{"compound": "tetragonal CsRb2TcO4", "space_group": "I-42m", "method": "vdW-DF2", "remark": "doubtful: it includes the strain energy of another functional's geometry", "energy relative to the composition-weighted average of Cs3TcO4 and Rb3TcO4 in their I-42m forms [meV per atom]": -10.63}